| Crystal | Space group | System | Method | Remark | Result | measured |
|---|---|---|---|---|---|---|
| WMo2S6 | Cm | - | PBE+D3(BJ) | - | formation enthalpy -0.99 eV per atom | - |
| InMnO3 | P63/mmc | neutral O vacancy (4-fold site), 30-atom cell, from the pure elements | PBE | not the ground state; doubtful: it includes the strain energy of another functional's geometry | E_f 3.97 eV | - |
| (010) monoclinic FeAsS surface | P21/c | 5.6 Å thick layer | PBEsol | doubtful | electron affinity χ 4.74 eV | - |
| monoclinic TaNbP2 | Cm | neutral Vac_P center (site 4 of 6), 36-atom host supercell, chemical potentials taken from the elemental phases | PET-OMAD-S (machine-learned potential) | - | E_f 4.29 eV | - |
| A15 Nb3Al | Pm-3n | - | r2SCAN+rVV10 | - | theoretical band-gap energy 0.00 eV | band gap 0 eV (a metal, no gap) |
| (001) FeB-type HfSi surface | Pnma | 10.4 Å thick layer | PBEsol | - | surface energy σ 2.58 J/m² | - |
| hexagonal CaCu5 | P6/mmm | neutral Vac_Ca center, 36-atom host supercell | PBE | - | mean radial displacement of the defect's first coordination shell (positive outward) -0.046 angstrom; maximum host-atom displacement Δr_max 0.209 angstrom | - |
| hexagonal WS2 | P63/mmc | Te_S center, on 1 of 16 sublattice sites | HSE06@PBE | - | theoretical widest DOS gap near the Fermi level EF 1.292 eV; theoretical energy separation between the highest filled and lowest empty states 1.292 eV | undoped WS2 (layer-type, P63/mmc): band gap 1.35 eV |
| monoclinic Cr5Te3S5 | Cm | - | SevenNet-l3i5 (machine-learned potential) | - | B0 51 GPa | - |
| monoclinic Ga4Al2P3As3 | Cm | - | GW (G0W0 from PBE) | - | theoretical band-gap energy 1.73 eV | - |
| hcp Tb | - | - | r2SCAN | - | D(E) averaged from about 0.2 eV below to about 0.2 eV above EF 2.373 states/eV per atom; average Fermi velocity 1.417 10⁵ m/s; electron spin polarization in an energy window around EF -63.08 %; highest spin magnetic moment among all atomic sites 6.077 μ_B | ordered moment 9.5 μB (hcp, for Tb, neutron diffraction) |
| GeZrO4 | Cmmm | - | HSE06@PBE | - | theoretical band-gap energy 3.11 eV | - |